Crystal & Symmetry & Functional & Remark & Result \\
\hline
Mg2SnBi & P4/mmm & r2SCAN+rVV10 & - & B0 50 GPa \\
TlAlThS4 & P21/m & HSE06 & - & theoretical band gap Eg 3.06 eV \\
Ca4Sb6O19 & I23 & r²SCAN & - & energy spacing of the two uppermost valence bands 0.03 eV \\
HfTiMnIr & F-43m & r²SCAN & metallic, and in good metals electrons carry most of the heat & K/G 2.10; longitudinal sound velocity 5.18 km s⁻¹; transverse speed of sound 2.80 km s⁻¹; average elastic wave velocity vm 3.12 km s⁻¹; Debye temp. 375 K; minimum lattice thermal conductivity κ_min 0.97 W/m-K \\
Ca2Co12As7 & P-6 & r²SCAN & - & atomic volume 13.3 A^3/atom \\
K2PtP2 & Cmcm & r2SCAN+rVV10 & - & average Bader charge of K 0.78 e; average Bader charge of Pt -0.46 e; average Bader charge of P -0.55 e \\
NaGe2VO6 & C2/c & r2SCAN+U & - & Ge quadrupolar coupling constant CQ (absolute value) 33.1 MHz; highest pure quadrupole resonance frequency of germanium 5.48 MHz; electric field gradient Vzz at V -8.02 ×10²¹ V/m²; asymmetry parameter η of the V EFG tensor 0.07; V quadrupolar coupling constant CQ (absolute value) 10.1 MHz; highest pure quadrupole resonance frequency of vanadium 2.16 MHz \\
HfNiPdGa & F-43m & r²SCAN & - & ΔHf -0.61 eV/atom \\